First-principles data

Task: estimate the vdW-DF-cx result for the (010) Ba2CoN2 surface (C2/m, monoclinic) (11.2 Å thick film).
Answer: work function φ 0.9 eV